Calculated properties

tetragonal ordered Al₀.₄Ga₀.₆P (I-4m2) was studied in PBE, where its cell length a equals 3.897 angstrom, its cell length c equals 27.52 angstrom, its ρ_calc equals 3.321 g/cm3, its average distance from each atom to its closest neighbor equals 2.384 angstrom and its shortest interatomic distance equals 2.381 angstrom. The (110) surface of zinc-blende ZnSe (F-43m) (8.1 Å film) was studied in HSE06@PBE, where its calculated bandgap energy equals 2.76 eV. Experimentally, bulk ZnSe (F-43m) has a band gap of 2.69 eV (direct). Within PBE0@PBE, a neutral missing Te atom (v_{Te}) (site 3 of 4) in orthorhombic ordered W₀.₂₅Mo₀.₇₅Te₂ (Pmm2) (supercell size: 24 atoms) is found to have a calculated largest gap near EF of 1.230 eV and a calculated energy of the lowest unoccupied state relative to the highest occupied state of 1.230 eV. N incorporated on the B sublattice (N_{B}) (site 1 of 2) in hexagonal yttrium scandium boride (YSc₃B₈) (P6/mmm) (substitution level 1/16) was studied in LDA, where its N(E) within ~0.4 eV of EF equals 0.290 states/eV per atom. Within LDA, tetragonal Br₂MgNa₄Te₂ (I4/mmm) is found to have an electron effective mass of 0.34 mₑ. A neutral Mg vacancy in MgZnF4 (Cmmm) (24-atom cell) was studied in LDA, where its average outward breathing displacement of the defect's nearest neighbours equals 0.128 angstrom and its displacement d_max of the most displaced host atom equals 0.159 angstrom. Within r2SCAN+D4, Al incorporated on the Zn sublattice (Al_{Zn}) in a sheet of zinc gallium sulfide (substitution level 1/4) is found to have a workfunction of 3.48 eV. The (010) surface of MgZnO2 (Pmmn) (6.4 Å film) was studied in HSE06@PBE, where its calculated bandgap energy equals 3.92 eV. When Mg0.5Zn0.5O (alloy) is measured, the band gap is 4.5 eV (film). Within LDA, the (101) beta-PdZn surface (P4/mmm) (thickness t = 13.3 Å) (remark: doubtful: it includes the strain energy of another functional's geometry) is found to have a surface energy per unit area of 1.59 J/m². Within SevenNet-l3i5 (machine-learned potential), hexagonal hafnium tungsten nitride (HfWN₂) (P-6m2) (remark: doubtful: it relaxed to a cell whose proportions differ from the given one's by over 8%) is found to have an atomic volume of 11.0 Å^3/atom. Within PBE, a neutral missing In atom (v_{In}) in orthorhombic ordered In₀.₅Al₀.₅N (Pmc2₁) (supercell size: 32 atoms) is found to have an average outward breathing displacement of the defect's nearest neighbours of 0.173 angstrom and a displacement d_max of the most displaced host atom of 0.252 angstrom. Within PBEsol, chalcopyrite zinc germanium diarsenide is found to have a calculated energy of the lowest unoccupied state relative to the highest occupied state of 0.168 eV. Within PBEsol, the (100) tetragonal hafnium(IV) oxide surface (P4₂/nmc) (thickness t = 7.1 Å) is found to have a VBM depth below vacuum of 5.77 eV. Within r²SCAN, O substituting for N in KCNS (Pbcm) (1 in 8) is found to have a substitution energy of -0.65 eV. Within r²SCAN, breithauptite (nickel monoantimonide) is found to have a cell length a of 3.926 angstrom, a cell length c of 5.130 angstrom, a ρ_calc of 8.752 g/cm3, an average distance from each atom to its closest neighbor of 2.585 angstrom and a shortest interatomic distance of 2.565 angstrom. When it is measured, a = 3.94, c = 5.14 Å (NiAs type) and the density is 8.74 g/cm³ (breithauptite, X-ray density). Within r²SCAN, the (100) surface of Sr2GaTaO6 (I4/m) (5.5 Å film) is found to have an electron affinity χ of 1.20 eV.